thallium (Im3̄m) by r²SCAN -> L* (CIELAB colour) 89, a* value 0.00, b* -3, chroma C* 3
SnV₂Nb (P4/mmm) by r²SCAN -> L* (CIELAB colour) 80, a* value 1, b* 3, chroma C* 3
HfAsSe (Immm) by r²SCAN -> L* (CIELAB colour) 70, a* value 1, b* 0.00, chroma C* 1
LaCu2GaSn (P4/nmm) by r²SCAN -> L* (CIELAB colour) 74, a* value 0.00, b* 2, chroma C* 2